Simulation summary

At the HSE06 level, P_Se (next to 4 Cd) in ZnCd2S2Se (R3) (1 in 4) shows a calculated maximum gap around the Fermi energy of 1.614 eV and a calculated energy separation between the highest filled and lowest empty states of 0.000 eV.

At the B1WC level, a neutral Ag vacancy in Rb2AgAuH6 (I4/mmm) (40-atom cell) shows a calculated maximum gap around the Fermi energy of 1.645 eV, a calculated energy separation between the highest filled and lowest empty states of 0.000 eV, a total spin magnetic moment of the cell of 1 μ_B and a highest spin magnetic moment among all atomic sites of 0.127 μ_B.